{"formula": "Au₂CuGa", "sg": "P4/mmm", "xc": "DFT (r2SCAN)", "Vzz at the Au nucleus [×10²¹ V/m²]": -10.5, "asymmetry parameter η of the Au EFG tensor": 0.46, "unsigned quadrupole coupling constant (QCC) of Au [MHz]": 139, "highest NQR transition frequency for Au [MHz]": 72.2}
{"formula": "BaIr₂In₉", "sg": "P6/mmm", "xc": "DFT (r2SCAN)", "Vzz at the Ir nucleus [×10²¹ V/m²]": -1.00, "asymmetry parameter η of the Ir EFG tensor": 0.00}
{"formula": "SrLaAuSe3", "sg": "P21/m", "xc": "r²SCAN+rVV10", "Vzz at the Au nucleus [×10²¹ V/m²]": 20.2, "asymmetry parameter η of the Au EFG tensor": 0.32, "unsigned quadrupole coupling constant (QCC) of Au [MHz]": 267, "highest NQR transition frequency for Au [MHz]": 136}
{"formula": "Cs₃PbHg₂F₉", "sg": "P3̄m1", "xc": "DFT (r2SCAN)", "Vzz at the Pb nucleus [×10²¹ V/m²]": -0.70, "Vzz at the Hg nucleus [×10²¹ V/m²]": 0.61, "asymmetry parameter η of the Hg EFG tensor": 0.00, "unsigned quadrupole coupling constant (QCC) of Hg [MHz]": 5.71, "highest NQR transition frequency for Hg [MHz]": 2.85}
{"formula": "YMgAu₂Al₂", "sg": "P3̄m1", "xc": "DFT (r2SCAN)", "Vzz at the Au nucleus [×10²¹ V/m²]": 19.0, "asymmetry parameter η of the Au EFG tensor": 0.00, "unsigned quadrupole coupling constant (QCC) of Au [MHz]": 251, "highest NQR transition frequency for Au [MHz]": 126}
{"formula": "Ca₈PtSn₂", "sg": "C2/m", "xc": "DFT (r2SCAN)", "Vzz at the Pt nucleus [×10²¹ V/m²]": 4.83, "asymmetry parameter η of the Pt EFG tensor": 0.02}
{"formula": "CsIrP", "sg": "P4/nmm", "xc": "r²SCAN+rVV10", "Vzz at the Cs nucleus [×10²¹ V/m²]": -9.40, "asymmetry parameter η of the Cs EFG tensor": 0.00, "unsigned quadrupole coupling constant (QCC) of Cs [MHz]": 0.780, "highest NQR transition frequency for Cs [MHz]": 0.167, "Vzz at the Ir nucleus [×10²¹ V/m²]": 6.56, "asymmetry parameter η of the Ir EFG tensor": 0.00}
{"formula": "Li5OsO5", "sg": "C2/m", "xc": "DFT (r2SCAN)", "Vzz at the Os nucleus [×10²¹ V/m²]": 12.8, "asymmetry parameter η of the Os EFG tensor": 0.23, "unsigned quadrupole coupling constant (QCC) of Os [MHz]": 266, "highest NQR transition frequency for Os [MHz]": 134}
{"formula": "Y₃PtN", "sg": "Cmcm", "xc": "DFT (r2SCAN)", "Vzz at the N nucleus [×10²¹ V/m²]": 0.94, "asymmetry parameter η of the N EFG tensor": 0.54, "unsigned quadrupole coupling constant (QCC) of N [MHz]": 0.466, "highest NQR transition frequency for N [MHz]": 0.413}
{"formula": "ZrPtAu", "sg": "I4mm", "xc": "DFT (r2SCAN)", "Vzz at the Pt nucleus [×10²¹ V/m²]": -15.9, "asymmetry parameter η of the Pt EFG tensor": 0.00}
{"formula": "ordered Mg₀.₅Hg₀.₅SiP₂", "sg": "I4̄", "xc": "DFT (r2SCAN)", "Vzz at the Hg nucleus [×10²¹ V/m²]": 11.7, "asymmetry parameter η of the Hg EFG tensor": 0.00}
{"formula": "Ba₂Ag₃AuZn₄", "sg": "P4̄m2", "xc": "DFT (r2SCAN)", "Vzz at the Au nucleus [×10²¹ V/m²]": 24.5, "asymmetry parameter η of the Au EFG tensor": 0.00}
{"formula": "Ca₃Pt₂In₃", "sg": "P6̄2m", "xc": "DFT (r2SCAN)", "Vzz at the Pt nucleus [×10²¹ V/m²]": 26.3, "asymmetry parameter η of the Pt EFG tensor": 0.00}
{"formula": "FeRh₅Ir₂", "sg": "I4/mmm", "xc": "DFT (r2SCAN)", "Vzz at the Ir nucleus [×10²¹ V/m²]": 1.41, "asymmetry parameter η of the Ir EFG tensor": 0.00, "unsigned quadrupole coupling constant (QCC) of Ir [MHz]": 27.8, "highest NQR transition frequency for Ir [MHz]": 13.9}
{"formula": "RhIr2InB", "sg": "P4/mmm", "xc": "DFT (r2SCAN)", "Vzz at the Rh nucleus [×10²¹ V/m²]": -0.24, "Vzz at the Ir nucleus [×10²¹ V/m²]": -18.2, "asymmetry parameter η of the Ir EFG tensor": 0.18, "unsigned quadrupole coupling constant (QCC) of Ir [MHz]": 358, "highest NQR transition frequency for Ir [MHz]": 180}
{"formula": "Pd₈Au₂In", "sg": "C2/m", "xc": "DFT (r2SCAN)", "Vzz at the Au nucleus [×10²¹ V/m²]": 0.80, "asymmetry parameter η of the Au EFG tensor": 0.33, "unsigned quadrupole coupling constant (QCC) of Au [MHz]": 10.6, "highest NQR transition frequency for Au [MHz]": 5.37}
{"formula": "La₈CoRhAu₂", "sg": "P2/m", "xc": "DFT (r2SCAN)", "Vzz at the Au nucleus [×10²¹ V/m²]": -23.3, "asymmetry parameter η of the Au EFG tensor": 0.09, "unsigned quadrupole coupling constant (QCC) of Au [MHz]": 308, "highest NQR transition frequency for Au [MHz]": 154}
{"formula": "Ba₂HgS₅", "sg": "Pnma", "xc": "r²SCAN+rVV10", "Vzz at the Hg nucleus [×10²¹ V/m²]": -69.5, "asymmetry parameter η of the Hg EFG tensor": 0.06}
{"formula": "Tm₅Ir₂", "sg": "C2/c", "xc": "DFT (r2SCAN)", "Vzz at the Ir nucleus [×10²¹ V/m²]": 20.4, "asymmetry parameter η of the Ir EFG tensor": 0.46, "unsigned quadrupole coupling constant (QCC) of Ir [MHz]": 402, "highest NQR transition frequency for Ir [MHz]": 208}
{"formula": "MgMoPt2", "sg": "P4/mmm", "xc": "DFT (r2SCAN)", "Vzz at the Mo nucleus [×10²¹ V/m²]": -0.01, "Vzz at the Pt nucleus [×10²¹ V/m²]": 4.80}
{"formula": "K2Au2Se3", "sg": "C2/c", "xc": "r²SCAN+rVV10", "Vzz at the Au nucleus [×10²¹ V/m²]": -49.8, "asymmetry parameter η of the Au EFG tensor": 0.02}
{"formula": "Mg₃Au", "sg": "P6₃/mmc", "xc": "DFT (r2SCAN)", "Vzz at the Au nucleus [×10²¹ V/m²]": -6.51, "asymmetry parameter η of the Au EFG tensor": 0.00, "unsigned quadrupole coupling constant (QCC) of Au [MHz]": 86.2, "highest NQR transition frequency for Au [MHz]": 43.1}
{"formula": "SrAuZn₂In", "sg": "I4mm", "xc": "DFT (r2SCAN)", "Vzz at the Au nucleus [×10²¹ V/m²]": 0.03}
{"formula": "Y₅Ni₂Au₂", "sg": "Cmce", "xc": "DFT (r2SCAN)", "Vzz at the Au nucleus [×10²¹ V/m²]": -26.8, "asymmetry parameter η of the Au EFG tensor": 0.25, "unsigned quadrupole coupling constant (QCC) of Au [MHz]": 354, "highest NQR transition frequency for Au [MHz]": 179}
{"formula": "Sr3Ir4Al4", "sg": "I-43m", "xc": "DFT (r2SCAN)", "Vzz at the Ir nucleus [×10²¹ V/m²]": -15.8, "asymmetry parameter η of the Ir EFG tensor": 0.00}
{"formula": "Fe₅Co₆Ir", "sg": "Cmmm", "xc": "DFT (r2SCAN)", "Vzz at the Ir nucleus [×10²¹ V/m²]": 2.70, "asymmetry parameter η of the Ir EFG tensor": 0.16, "unsigned quadrupole coupling constant (QCC) of Ir [MHz]": 53.3, "highest NQR transition frequency for Ir [MHz]": 26.7}
{"formula": "YNi₂Ir₃", "sg": "P6/mmm", "xc": "DFT (r2SCAN)", "Vzz at the Ir nucleus [×10²¹ V/m²]": -18.6, "asymmetry parameter η of the Ir EFG tensor": 0.13, "unsigned quadrupole coupling constant (QCC) of Ir [MHz]": 368, "highest NQR transition frequency for Ir [MHz]": 184}
{"formula": "K₂HgPo₂", "sg": "Ibam", "xc": "r²SCAN+rVV10", "Vzz at the Hg nucleus [×10²¹ V/m²]": -1.87, "asymmetry parameter η of the Hg EFG tensor": 0.91}
{"formula": "AuBr₂Cl", "sg": "P2₁/c", "xc": "r²SCAN+rVV10", "Vzz at the Au nucleus [×10²¹ V/m²]": -6.64, "asymmetry parameter η of the Au EFG tensor": 0.76, "unsigned quadrupole coupling constant (QCC) of Au [MHz]": 87.8, "highest NQR transition frequency for Au [MHz]": 47.9}
{"formula": "Rh5Ir", "sg": "P4/mmm", "xc": "DFT (r2SCAN)", "Vzz at the Ir nucleus [×10²¹ V/m²]": 1.45, "asymmetry parameter η of the Ir EFG tensor": 0.00, "unsigned quadrupole coupling constant (QCC) of Ir [MHz]": 28.5, "highest NQR transition frequency for Ir [MHz]": 14.3}
{"formula": "ordered Hg₀.₅Cd₀.₅S", "sg": "P2₁/m", "xc": "r²SCAN+rVV10", "Vzz at the Hg nucleus [×10²¹ V/m²]": 55.6, "asymmetry parameter η of the Hg EFG tensor": 0.22, "unsigned quadrupole coupling constant (QCC) of Hg [MHz]": 521, "highest NQR transition frequency for Hg [MHz]": 262}
{"formula": "MoPt₂", "sg": "Cmcm", "xc": "DFT (r2SCAN)", "Vzz at the Pt nucleus [×10²¹ V/m²]": 0.36, "asymmetry parameter η of the Pt EFG tensor": 0.29}